{"compound": "Ag1 Cu1 S2 Si1 Te2 Zn1", "space_group": "C2", "method": "SevenNet-0 (machine-learned potential)", "shear modulus (Hill average) [GPa]": 13.28, "Young's modulus (Hill average) [GPa]": 36.54, "highest zone-centre vibration of the computed cell [cm⁻¹]": 396.7, "energy of mixing from Cu2ZnSiS2Te2 and Ag2ZnSiS2Te2 in the Fmm2 structure [meV/atom]": 1.503, "Poisson's ratio (Hill average)": 0.375, "longitudinal speed of sound in a polycrystal [km/s]": 3.645}
{"compound": "Ga3 Pt4 Si1 Y2", "space_group": "P-4m2", "system": "As substituting for Si (As_Si), 1 out of 4", "method": "DFT-r2SCAN", "substitution energy [eV]": 0.59}
{"compound": "Se3 Sn2", "space_group": "P-3m1", "system": "two-dimensional (2D) nanosheet, 1L nanosheet", "method": "MS0", "density of states within about 0.2 eV of the Fermi level [states/eV per atom]": 0.305}
{"compound": "Co1 Rh1 (11-20) surface", "space_group": "P-3m1", "system": "film 7.8 angstroms in thickness", "method": "DFT-PBEsol", "density of states within about 0.2 eV of the Fermi level [states/eV per atom]": 1.408, "spin polarisation near the Fermi level [%]": -18.37, "largest spin moment on one atom [μB]": 1.892}
{"compound": "La8 P3 Sb1 Te4", "space_group": "R-3m", "method": "DFT-r2SCAN", "lattice constant a [Å]": 8.892, "lattice constant c [Å]": 22.38}
{"compound": "C2 Mo3 N2 Ta1 (11-20) surface", "space_group": "P-6m2", "system": "film 7.2 angstroms in thickness", "method": "optB88-vdW", "work function [eV]": 4.32}
{"compound": "S4 Te2 V1 Zr2", "system": "two-dimensional (2D) nanosheet", "method": "DFT-r2SCAN", "lattice constant a [Å]": 3.598, "lattice constant b [Å]": 19.33, "height between the outermost atoms [Å]": 3.935}
{"compound": "Cl3 H1 Mn1", "space_group": "P-1", "system": "neutral Cl vacancy (V_Cl) (site 2 of 3), 30 atoms/cell", "method": "PBEsol+DMFT", "remark": "not the ground state", "largest lasting moment of a d shell in the paramagnet [μB]": 4.872, "largest instantaneous moment of a d shell [μB]": 4.885}
{"compound": "Ba1 Ga1 (1 0 0) surface", "space_group": "I4/mmm", "system": "film 7.3 angstroms in thickness", "method": "DFT-PBEsol", "calculated band gap [eV]": 0.00}
{"compound": "Pd3 Si1 Sr3", "space_group": "P-1", "system": "neutral Si self-interstitial (Si_i), 28-atom cell, chemical potentials of the pure elements", "method": "PET-OMat-S (machine-learned potential)", "defect formation energy [eV]": 0.64}
{"compound": "Au1 Cl2 K1", "space_group": "P63/mmc", "method": "DFT-PBEsol", "shear modulus (Hill average) [GPa]": 1.70, "Young's modulus (Hill average) [GPa]": 4.84, "elastic constant C11 [GPa]": 12.05, "elastic constant C12 [GPa]": 8.05, "elastic constant C13 [GPa]": 11.17}
{"compound": "Ni3Sn", "space_group": "P63/mmc", "system": "(10-10) surface, 13.6 Å film", "method": "WC", "density of states within about 0.2 eV of the Fermi level [states/eV per atom]": 0.925}